Calculated properties

We ran r²SCAN on orthorhombic RbNaAuBr$_{4}$ in Pmmm and found that its formation enthalpy is -1.24 eV per atom.
We ran r²SCAN on tetragonal PdAu$_{6}$Al in I4/mmm and found that its formation enthalpy is -0.21 eV per atom.
We ran r²SCAN on tetragonal Hf$_{2}$NbGa$_{2}$ in P4/mbm and found that its C$_{33}$ is 204.3 GPa, its C$_{44}$ is 112.4 GPa, its VRH Poisson's ratio is 0.240, its speed of sound (longitudinal, polycrystalline) is 4.976 km s⁻¹, its shear sound speed (polycrystalline) is 2.911 km s⁻¹ and its Debye characteristic temperature from elastic data is 364.7 K.
When Ga2SeTe2 in Imm2 (+0.75% uniaxial strain along [100]) is calculated with HSE (remark: doubtful), the hole eff. mass (directional harmonic avg.) is 0.429 m_e.
When černýite (copper cadmium tin sulphide) (+1% axial strain in the [110] direction) is calculated with SOGGA, the volume per atom is 20.5 Å^3/atom.
When rhombohedral Mg$_{4}$ZnS$_{4}$Se in R3m is calculated with HSE, the calculated E$_{gap}$ is 3.31 eV.
When a 2D slab of Ge$_{2}$Bi$_{2}$Se$_{5}$ (biaxial in-plane strain ε = +0.5%) is calculated with MACE-MPA-0 (machine-learned potential), the elastic strain energy is 0.308 meV per atom and the mean in-plane 2D stress (positive = tensile) is 0.607 N/m.
When rhombohedral HfNb$_{3}$O$_{8}$ in R-3m ((0001) plane strained biaxially by -2%) is calculated with r²SCAN, the a is 3.514 Å, the unit-cell parameter c is 34.83 Å, the ρ$_{calc}$ is 7.826 g/cm^3 and the avg. NN distance r$_{NN}$ is 2.148 Å.